At the RPBE level, TaN (space group Fm-3m) (in tension along [110], other stresses relaxed) (remark: not checked against measurements; in r2SCAN the structure is unstable, or nearly so, even before it's strained; earlier instabilities weren't tested) shows an engineering strain at the peak of the tensile stress–strain curve of 6.9 %.